Calculated properties

AgPt₅Si (P4/mmm, #123); RPBE + Boltzmann transport (remark: the same calculation in r2SCAN missed its lab check); a-axis phonon-limited resistivity at 295 K: 14.0 uOhm cm; c-axis phonon-limited resistivity at 295 K: 17.6 uOhm cm; average electrical resistivity over crystal directions at 295 K, phonon scattering only: 15.1 uOhm cm
Heusler SnPd₂Sc (Fm3̄m, #225); r2SCAN + Boltzmann transport with electron-phonon scattering (remark: this method missed its lab check); resistivity due to electron-phonon scattering at 295 K: 47.0 uOhm cm; carrier mean free path of the electrons at 295 K, as the ρλ product over the electron-phonon resistivity: 2.97 nm
Pd₂Ta (Immm, #71); PBEsol + Boltzmann transport (remark: the same calculation in r2SCAN missed its lab check); a-axis phonon-limited resistivity at 295 K: 11.0 uOhm cm; b-axis phonon-limited resistivity at 295 K: 10.6 uOhm cm; c-axis phonon-limited resistivity at 295 K: 26.8 uOhm cm; average electrical resistivity over crystal directions at 295 K, phonon scattering only: 13.5 uOhm cm
AlZr₂ (I4/mcm, #140); PBEsol + Boltzmann transport (remark: the same calculation in r2SCAN missed its lab check; the mean free path is too short for Boltzmann transport to be reliable); a-axis phonon-limited resistivity at 295 K: 60.4 uOhm cm; c-axis phonon-limited resistivity at 295 K: 36.1 uOhm cm; average electrical resistivity over crystal directions at 295 K, phonon scattering only: 49.3 uOhm cm
In₂RuLi (Fm3̄m, #225); r2SCAN + SOC + Boltzmann transport (remark: the same calculation in r2SCAN missed its lab check); resistivity due to electron-phonon scattering at 295 K: 11.8 uOhm cm; resistivity due to electron-phonon scattering at 373 K: 15.1 uOhm cm; resistivity due to electron-phonon scattering at 673 K: 27.7 uOhm cm
D019 Ir₃W; r2SCAN + Boltzmann transport with electron-phonon scattering (remark: this method missed its lab check); a-axis phonon-limited resistivity at 295 K: 19.5 uOhm cm; c-axis phonon-limited resistivity at 295 K: 15.5 uOhm cm; 295 K lattice-scattering resistivity ρph (harmonic mean over the three principal axes): 17.9 uOhm cm; carrier mean free path of the electrons at 295 K, as the ρλ product over the electron-phonon resistivity: 5.80 nm
B33 NiHf, a < c < b; RPBE + Boltzmann transport with electron-phonon scattering (remark: the same calculation in r2SCAN missed its lab check; the phonons aren't converged); a-axis phonon-limited resistivity at 295 K: 27.6 uOhm cm; b-axis phonon-limited resistivity at 295 K: 33.4 uOhm cm; c-axis phonon-limited resistivity at 295 K: 33.4 uOhm cm; 295 K lattice-scattering resistivity ρph (harmonic mean over the three principal axes): 31.2 uOhm cm; carrier mean free path of the electrons at 295 K, as the ρλ product over the electron-phonon resistivity: 4.35 nm
D022 Ni₃V (I4/mmm, #139); PBEsol + Boltzmann transport (remark: the same calculation in r2SCAN missed its lab check); a-axis phonon-limited resistivity at 295 K: 13.9 uOhm cm; c-axis phonon-limited resistivity at 295 K: 13.3 uOhm cm; average electrical resistivity over crystal directions at 295 K, phonon scattering only: 13.7 uOhm cm
AlY (Pm3̄m, #221); RPBE + Boltzmann transport with electron-phonon scattering (remark: the same calculation in r2SCAN missed its lab check; the phonons aren't converged); resistivity due to electron-phonon scattering at 295 K: 22.0 uOhm cm; carrier mean free path of the electrons at 295 K, as the ρλ product over the electron-phonon resistivity: 9.74 nm
LaNi2Si (R-3m); r2SCAN + Boltzmann transport (remark: this method missed its lab check); a-axis phonon-limited resistivity at 295 K: 12.2 uOhm cm; c-axis phonon-limited resistivity at 295 K: 47.0 uOhm cm; average electrical resistivity over crystal directions at 295 K, phonon scattering only: 16.2 uOhm cm
β1-ZnNi (P4/mmm, #123); RPBE + Boltzmann transport (remark: the same calculation in r2SCAN missed its lab check); a-axis phonon-limited resistivity at 295 K: 5.72 uOhm cm; c-axis phonon-limited resistivity at 295 K: 2.76 uOhm cm; average electrical resistivity over crystal directions at 295 K, phonon scattering only: 4.21 uOhm cm
Cu₂HfP₂ (P3̄m1, #164); r2SCAN + Boltzmann transport with electron-phonon scattering (remark: this method missed its lab check); a-axis phonon-limited resistivity at 295 K: 29.2 uOhm cm; c-axis phonon-limited resistivity at 295 K: 18.8 uOhm cm; 295 K lattice-scattering resistivity ρph (harmonic mean over the three principal axes): 24.7 uOhm cm; carrier mean free path of the electrons at 295 K, as the ρλ product over the electron-phonon resistivity: 18.8 nm
cubic TiC; r2SCAN + Boltzmann transport with electron-phonon scattering (remark: this method missed its lab check); resistivity due to electron-phonon scattering at 295 K: 11.5 uOhm cm; carrier mean free path of the electrons at 295 K, as the ρλ product over the electron-phonon resistivity: 20.3 nm
L12 LuAl₃; PBEsol + Boltzmann transport (remark: the same calculation in r2SCAN missed its lab check); resistivity due to electron-phonon scattering at 295 K: 7.37 uOhm cm; resistivity due to electron-phonon scattering at 373 K: 9.59 uOhm cm; resistivity due to electron-phonon scattering at 673 K: 17.7 uOhm cm
AgTi₂ (I4/mmm, #139); PBEsol + Boltzmann transport with electron-phonon scattering (remark: the same calculation in r2SCAN missed its lab check); a-axis phonon-limited resistivity at 295 K: 29.3 uOhm cm; c-axis phonon-limited resistivity at 295 K: 20.0 uOhm cm; 295 K lattice-scattering resistivity ρph (harmonic mean over the three principal axes): 25.3 uOhm cm; carrier mean free path of the electrons at 295 K, as the ρλ product over the electron-phonon resistivity: 5.12 nm
CrB-type AlZr (Cmcm, #63), a < c < b; RPBE + Boltzmann transport with electron-phonon scattering (remark: the same calculation in r2SCAN missed its lab check); a-axis phonon-limited resistivity at 295 K: 21.1 uOhm cm; b-axis phonon-limited resistivity at 295 K: 55.6 uOhm cm; c-axis phonon-limited resistivity at 295 K: 46.8 uOhm cm; 295 K lattice-scattering resistivity ρph (harmonic mean over the three principal axes): 34.6 uOhm cm; carrier mean free path of the electrons at 295 K, as the ρλ product over the electron-phonon resistivity: 3.99 nm